When Si:O (3 extra O, geometry 678558) is calculated with PBEsol, the energy referenced to the starting point is -0.30 eV.